Calculated properties

At the r2SCAN-L level, Sn$_3$Ir$_{12}$Ge (P$\bar{4}$2m) (remark: doubtful: it includes the strain energy of another functional's geometry) shows a ΔE$_{mix}$ vs. I4/mcm Ir$_3$Ge and I4/mcm Ir$_3$Sn of 33.98 meV/atom.